## the gas-phase abstraction NbCl5 + SiH3 → NbCl4 + SiH3Cl
ωB97X-D3(BJ) results
Nb-Cl distance (reacting bond in the first reactant): 2.30 Å
Nb-Cl Mayer bond order (reacting bond in the first reactant): 1.13
Hirshfeld charge on the Nb in the first reactant: 0.74 e